First-principles data

GLLB-SC run on Cs2KBiBr6 [I4/m] finished: computed minimum direct gap minus fundamental gap from GLLB-SC = 0.00 eV